Q: What does r²SCAN give for Y₂N (space group R-3m, rhombohedral)?
A: The phonon-limited resistivity along the most conductive direction at 300 K is 34.97 uOhm cm.